First-principles data

Compound & Case & Functional & Remark & Voronoi volume V$_{V}$ of solute Co [Å³] \\
\hline
Co-for-Si substitution at the CSL interface of tetragonal WSi$_{2}$(110) and TiN(111) (Ti-terminated) & most stable site, one solute atom per 0.71 nm², matched at 4:9 surface cells, rotated by 0.2°, TiN strained by 1.2% and 0.4% & r²SCAN & an idealized interface, with no sites tried inside the TiN; may not be fully relaxed & 14.0 \\